{"compound": "Li₇MgN₃", "space_group": "#166", "method": "DD-r2SCANH", "excess of the least direct gap over the band gap by DD-r2SCANH [eV]": 1.00}
{"compound": "F₆Li₂Si", "space_group": "#149", "method": "DD-r2SCANH", "excess of the least direct gap over the band gap by DD-r2SCANH [eV]": 0.13}
{"compound": "Cs₃F₆Sb", "space_group": "#146", "method": "DD-r2SCANH with spin-orbit coupling", "excess of the least direct gap over the band gap by DD-r2SCANH [eV]": 0.12}
{"compound": "Cs2CaBr4", "space_group": "I4/mmm", "method": "DD-r2SCANH with spin-orbit coupling", "excess of the least direct gap over the band gap by DD-r2SCANH [eV]": 0.01}